TiN(111), with a full layer of O in the places of the next N, and H on one O in three, carrying the product of O-H* + Ru(EtCp)2 → O-Ru(EtCp)* + EtCpH, reaction Ru(EtCp)* + H2 → RuH* + EtCpH, 0.93 nm² cell by RPBE//r2SCAN+rVV10 (remark: not checked against measurements; a structure isn't fully relaxed; the precursor's own reaction is doubtful) => reaction energy (from the separated reactants to the adsorbed products) 0.51 eV, reaction energy (from the separated reactants to the separated products) 1.81 eV, desorption energy of the gaseous product 1.30 eV
amorphous HfO2 with 6.7 OH per nm², (cyclopentadienyl)tris(dimethylamido)hafnium adsorbed on a full inhibitor layer of trimethoxy(phenyl)silane (bound by SiPh(OMe)3 + H* → SiC8H11O2* + CH4O; 2.5 per nm²), 1.19 nm² cell by rev-vdW-DF2//r2SCAN+rVV10 (remark: not checked against measurements; one patch of a glass that a learned potential made) => molecular adsorption energy (negative if bound) -0.72 eV
α-cristobalite SiO2(101) with 4.9 NH2 per nm², reaction Ru(tmm)(CO)3 → Ru(tmm)(CO)2* + CO (Ru(tmm)(CO)3 = tricarbonyl(trimethylenemethane)ruthenium), 1.63 nm² cell, gas at 10 Pa by transition-state theory on ωB97M-V//r2SCAN+rVV10 (remark: r2SCAN+rVV10 missed its lab check on sticking probabilities; a lower path may exist; the slab has a lower form; the surface is metastable, as it has a lower form) => log10 of the net rate per site in s⁻¹, ignoring competing reactions (150 °C) -11.8, log10 of the net rate per site in s⁻¹, ignoring competing reactions (250 °C) -9.6, log10 of the net rate per site in s⁻¹, ignoring competing reactions (350 °C) -8.0, log10 of the net rate per site in s⁻¹, ignoring competing reactions (450 °C) -6.9
clean (0001) surface of ruthenium, reaction Cu(hfac)2 → Cu(hfac)* + hfac* (Cu(hfac)2 = bis(hexafluoroacetylacetonato)copper), 1.57 nm² cell by r2SCAN+rVV10 (remark: an unconfirmed saddle) => Cu-O distance at the transition state (a bond that the reaction breaks, shorter of two) 2.44 Å, Cu-O distance at the transition state (a bond that the reaction breaks, longer of two) 2.56 Å, lower bound on the transition state's imaginary frequency 33 cm-1